DFT results

When WRh7 [Fm-3m] is calculated with WC, the DOS within ~0.4 eV of EF is 1.078 states/eV per atom.